{"formula": "bare β-Si3N4(0001)", "case": "C atom (bonded to 3 C) of intact adsorbed Ru(EtCp)2, coverage 0.67 per nm²", "xc": "r2SCAN+rVV10", "remark": "the surface is metastable, as it has a lower form; partly dissociated, with a bond stretched by over 18%", "shortest C–C bond length [Å]": 1.37, "longest C–C bond [Å]": 1.49, "height h above the top non-H atom of the adsorbate-free slab [Å]": 2.3}
{"formula": "pristine In0.5Ga0.5As (110) facet", "case": "C atom (bonded to 2 C and N) of intact adsorbed aniline, at a coverage of 0.69/nm²", "xc": "r2SCAN+rVV10", "remark": "the alloy is an ordered stand-in", "shortest C–C bond length [Å]": 1.39, "longest C–C bond [Å]": 1.40, "C-N bond distance [Å]": 1.43, "height h above the top non-H atom of the adsorbate-free slab [Å]": 1.9}
{"formula": "bare (0001)-oriented titanium surface", "case": "C atom (in C5H7O; bonded to 2 C and O, and to 2 Ti of the surface) of reacted acetylacetone (enol) (split into C5H7O (on Ti), O (on Ti) and H (on Ti)), at a coverage of 0.84/nm²", "xc": "r2SCAN+rVV10", "remark": "other products may be lower", "shortest C–C bond length [Å]": 1.45, "longest C–C bond [Å]": 1.51, "C-O bond distance [Å]": 1.53, "length of the shortest bond from carbon to surface titanium [Å]": 2.20, "distance from C to the farthest surface Ti atom bonded to it [Å]": 2.41, "height h above the top non-H atom of the adsorbate-free slab [Å]": 1.8}